DD-r2SCANH gives a sulfur substitutional on iodine in Bi2Se2ClI [P3m1] (on 1 of 4 sublattice sites) a calculated widest gap near the Fermi level of 1.073 eV, a net spin moment of the cell of 1 μB and a largest spin moment on one atom of 0.258 μB. r2SCAN+D3(BJ) gives SnCa2O4 [Pbam] a calculated widest gap near the Fermi level of 3.526 eV and a calculated gap between filled and empty levels of 3.526 eV. Experiment gives it a band gap of 5.05 eV.